Computed values

crystal	space group	theory	Im ε_inter at ħω = 3 eV	Im ε_inter at ħω = 5 eV
Ti2NbZn3 intermetallic	P4/mmm, tetragonal	r²SCAN	17	5.2